Calculated properties

Mg$_2$SnS$_3$(10-10) surface (P-3m1), 6.6-Å-thick slab
functional: DFT (PBEsol)
ionization potential (IP): 5.70 eV